Computed values

EAM (force field) gives intermetallic Ta₆PdAu (space group P4/mmm, no. 123) an elastic constant C44 of 76.59 GPa and a Poisson's ratio (Hill average) of 0.361.